First-principles data

We ran r²SCAN on r²SCAN+rVV10 geometries on a surface O atom (bonded to 2 Si; 1.6 Å below the surface's top heavy atom; one of 5 alike) of α-quartz SiO2(10-10) with 7.6 vicinal silanols per nm² and found that its Bader charge of O (ground state) is -1.62 e and its Bader charge of O (with the core hole, counting its charge) is -0.89 e.

When a surface O atom (bonded to Hf, and to Zr of the adsorbate; accepting an H bond from N, accepting an H bond from O; level with the adsorbate-free surface's top heavy atom) beside reacted Zr(NMe2)4 (split into C6H18N3Zr (on Hf and O) and C2H7N (with H from the slab, with no bond to the surface)) on hydroxylated m-HfO<sub>2</sub>(-111) with terminal and bridging OH coverages of 2.3 and 2.3 nm⁻² (adsorbate coverage of 0.76 per nm²) is calculated with r²SCAN on r²SCAN+rVV10 geometries (remark: other products may be lower), the Bader charge of O (ground state) is -1.26 e and the Bader charge of O (with the core hole, counting its charge) is -0.78 e.